Calculations on a Zn-on-Zr substitution (ZnZr) in ordered Hf0.5Zr0.5O2 (P-1) (atomically ordered alloy) with DD-RSH-CAM (remark: this charge state isn't settled) yield a nearest-neighbour distance d_NN of Zn (neighbour: O), charge 0 of 2.00 Å, an off-centre displacement of the Zn atom at charge 0 of 0.31 Å, a nearest-neighbour distance d_NN of Zn (neighbour: O), charge -2 of 2.00 Å and an off-centre displacement of the Zn atom at charge -2 of 0.13 Å.